Computed values

- TS3 (SiH₃-SnH₃ + HF, Si–Sn cleavage path, SiGeSn cluster model, aq.), 3 further explicit waters, etchant at 1 mol/L, associative path; at this point: 2 H transfers: B3LYP-D4/C-PCM Si-Sn distance (bond to the leaving group) 4.461 Å, magnitude of the imaginary frequency 1298 cm-1